First-principles data

* α-Al2O3, Si-for-Al substitution (Si_Al), charge 0, spin 1/2, about C3 symmetry, nucleus: Al with 6 O at 1.80 to 1.98 Å, 3.7 Å from the atom with the most spin, mean of 3 alike: HSE06 (remark: this charge is never the stable one) aluminum-27 nuclear quadrupole coupling eQV_zz/h -4.64 MHz, asymmetry of the EFG tensor 0.54, ∫(ρ↑ − ρ↓) dV over the atom's Voronoi cell 0.004 electrons, site-projected net spin of s character (PAW sphere) 0.001 electrons, site-projected net spin of p character (PAW sphere) 0.001 electrons, d-projected spin magnetization within the atom's PAW sphere 0.001 electrons
* Σ3 (111)[1-10] symmetric tilt grain boundary in CsCl-type IrAl, pulled along its normal at 0 K with the lateral lattice held, 32-site bicrystal 4.2 Å across at its narrowest with boundaries 14 Å apart: r²SCAN (remark: not checked against measurements) change in the ideal tensile strength from the perfect crystal's (that being pulled the same way in its smallest cell) -20.4 %
* amorphous SiO2 with 4.1 OH per nm², reaction O-H* + MoOCl4 → O-MoOCl3* + HCl at a full inhibitor layer of (dimethylamino)trimethylsilane (bound by SiMe3(NMe2) + H* → SiC3H9* + C2H7N; 2.8 per nm²), 1.45 nm² cell: HSE06-D3(BJ)//r2SCAN+rVV10 (remark: not checked against measurements; one patch of a glass that a learned potential made; the slab has a lower form) TS energy relative to separated reactants 1.79 eV, activation energy Ea referenced to the adsorbed state 2.42 eV, ΔE‡ shift of the TS level by the inhibitor (inhibited − uninhibited, best site on each) 2.20 eV, reaction energy to the adsorbed products, relative to the separated reactants 0.51 eV, reaction energy between isolated reactants and isolated products 0.78 eV
* an isolated pair of neutral La and Pt atoms, lowest electronic state found, classical scattering by the repulsive part of the potential, by centre-of-mass energy: scalar-relativistic ωB97M-V (remark: not checked against measurements) momentum-transport cross section for collisions at 100 eV 5.48 Å², momentum-transport cross section for collisions at 300 eV 3.76 Å², momentum-transport cross section for collisions at 1000 eV 2.26 Å², momentum-transport cross section for collisions at 3000 eV 1.28 Å²
* pristine Au(111), ordered monolayer of the phosphonic acid C18H39O3P (R-PO(OH)2 → RPO3H* + ½ H2, R = octadecyl), 3.43 molecules per nm², 1 per cell: r2SCAN+rVV10 on rev-vdW-DF2 geometries (remark: not checked against measurements; without the herringbone reconstruction) energy change per molecule on reaction of the gas with the uncoated surface (negative if energy is released) -1.96 eV, surface work function prior to functionalisation 5.26 eV
* low-density non-crystalline InGaZnO4 (mass density 5.53 g/cm³), Zn atom (neighbours O at 1.91, 1.97, 1.97 and 2.07 Å; nearest metal In at 2.93 Å; 2.52 Å from the defect) at interstitial H (charge +1; as a hydroxyl; nearest metals Zn at 2.5 Å, Ga at 2.7 Å, In at 2.8 Å, Zn at 2.9 Å and Zn at 3.0 Å): r2SCAN ΔSCF (remark: not checked against measurements; a learned potential made the glass; without the cell's charged background, about 0.2 eV higher per unit of positive charge) XPS chemical shift ΔEb of the Zn 2p level relative to its mean in the defect-free film 0.39 eV
* Si(CH3)3(OCH3)···Si(OH)(CH3)(OSiH3)2 pre-reactive complex leading to Si(CH3)(OSiH3)2(OSi(CH3)3) + CH3OH in the gas phase, singlet; second reactant: a molecular model of a silanol beside a methyl; surface modeled: a low-k organosilicate: ωB97X-D3(BJ) Si–O distance (bond broken in the reaction) 1.68 angstrom, Mayer bond order of the reaction's scissile Si–O bond 0.96, H–O distance (bond broken in the reaction) 0.98 angstrom, Mayer bond order of the reaction's scissile H–O bond 0.89, Si–O distance (bond formed in the reaction) 3.77 angstrom, Si-O MBO (bond formed on reaction) 0.00
* AlF* + H* -> Al* + HF* on NiAl(110) (Al/Ni termination): harmonic transition-state theory on r2SCAN+rVV10//rev-vdW-DF2 (remark: the same calculation in rev-vdW-DF2 missed its lab check on barriers; no saddle was found on the path) log10 of the forward rate constant in s⁻¹ at 200 °C, per site at unit coverages -15.4, log10 of the forward rate constant in s⁻¹ at 300 °C, per site at unit coverages -10.0, log10 of the forward rate constant in s⁻¹ at 400 °C, per site at unit coverages -6.3
* bare silicon (001) wafer surface, 2×1 reconstructed, reaction H2O(g) → OH* + H* (dissociative adsorption) at neighbouring atoms of two dimers in one row (bare Si and bare Si), 2.36 nm² cell: HSE06-D3(BJ)//r2SCAN+rVV10 (remark: r2SCAN+rVV10 missed its lab check on barriers; the path was followed in a higher electronic state) Ea (relative to the adsorbed state) 0.42 eV, transition state energy with respect to the isolated reactants -0.47 eV, activation energy of the reverse reaction 1.91 eV
* Ru_3 on NH-terminated TiN(111), NH filling every site of the next N layer, unreacted with the surface: RPBE (remark: the same calculation in r2SCAN+rVV10 missed its lab check; rests on an intact structure that is metastable against reacting with the surface; its magnetic state differs between methods; an idealized termination; the flat form isn't level) energy of the heaped or upright form less the flat-lying form -1.15 eV
* YAl3N4 [Cm], C-for-Al substitution (C_Al), an ordered alloy, on the 2a site with 4 N neighbours at a mean 1.96 Å: r2SCAN with HSE06 band edges (remark: a further charge may be stable; this method missed its lab check) maximum stable charge state, q_max 1 e, lowest stable defect charge state -1 e
* cyclo[CCCHCHCH] adsorbed on Al/Co-terminated CoAl(110): r2SCAN+rVV10//rev-vdW-DF2 (remark: the same calculation in rev-vdW-DF2 missed its lab check; the slab's lower magnetic state isn't used) formation energy relative to CH4(g) and H2(g) 6.50 eV